DFT results

formula & case & theory & remark & ΔE$_{ZPE}$ (free gas + empty glass → pre-reactive complex) [eV] & zero-point energy correction to the reaction energy (relative to the free gas and the empty glass) [eV] \\
\hline
glassy GeSe$_{2}$ & reaction Se-Se + CH3OH → Se-OCH3 + H-Se of one molecule with one Se-Se bond, at one 2.34 Å bond picked as typical, with the attacked Se bonded to 1 Se and 1 Ge, and the leaving Se to 1 Se and 1 Ge at an angle of 98° to the bond & r²SCAN+rVV10 & a learned potential made the glass; counted from a lower form of the glass & 0.04 & -0.06 \\
glassy GeS$_{2}$ & reaction S-S + CH3OH → S-OCH3 + H-S of one molecule with one S-S bond, at one 2.06 Å bond picked for a low transition state, with the attacked S bonded to 1 S and 1 Ge, and the leaving S to 1 S and 1 Ge at an angle of 93° to the bond & r²SCAN+rVV10 & a learned potential made the glass & 0.05 & -0.03 \\